First-principles data

r2SCAN meta-GGA gives In2TeS4 (I4/m) a bulk modulus of 21 GPa.

HSE06 hybrid DFT gives LiCrVO<sub>4</sub> (Imma) a volume of 10.0 Å³/atom.

HSE06 hybrid DFT predicts that KGeON (Pca21) has a computed band gap of 4.47 eV.

a photovoltaic cell's simulation (drift-diffusion, with HSE06's gap and AMSET on r2SCAN's bands) predicts that Er<sub>3</sub>GaS<sub>6</sub> (Cmc2<sub>1</sub>) has a cell efficiency under the laser at 450 nm of 0.00 %.

PBEsol+DMFT at 600 K with a fixed double counting predicts that Ti3GeC2 (P63/mmc) (double counting: fixed, bands: pbesol, kelvin: 600) has a magnetic ions' share of the states at the poorer edge of the gap by DMFT, taken as 0 if there is no gap or a wide band sets it of 0.00 %.

r2SCAN+U gives CoOF (P2<sub>1</sub>) a net moment of 0.00 μB/atom.

PBEsol+DMFT at 600 K with a fixed double counting gives Zr<sub>4</sub>Co<sub>4</sub>Si<sub>7</sub> (I4/mmm) a magnetic ions' share of the states at the poorer edge of the gap by DMFT, taken as 0 if there is no gap or a wide band sets it of 0.00 %.

r2SCAN meta-GGA predicts that a (110) slab of CoNi (Fd-3m) has a surface energy of 2.55 J/m2.

r2SCAN meta-GGA predicts that NH<sub>4</sub>CaCl<sub>3</sub> (Pmc2<sub>1</sub>) has a density of 1.84 g/cm³, an energy above competing phases of -8 meV/atom and a cohesive energy of 3.60 eV/atom.

r2SCAN meta-GGA gives the (111) surface of TlSr2CaCu2O7 (P4/mmm) a surface energy of 1.11 J/m2.

r2SCAN+U gives MgMnF6 (R-3) an energy of formation of -3.05 eV/atom.

r2SCAN+U predicts that Cs<sub>2</sub>MnF<sub>5</sub> (P4/mmm) has a density of 3.97 g/cm³ and an energy above competing phases of -28 meV/atom.